DFT results

[LAK on r²SCAN geometries] amorphous Ga-Zn oxide (Ga:Zn = 5:1), Ga atom (bonded to 4 O at 1.83 to 1.86 Å), defect-free, quenched sample 4 (remark: such values missed their lab check; a learned potential made the glass): quadrupole coupling C_Q of ⁷¹Ga = 9.0 MHz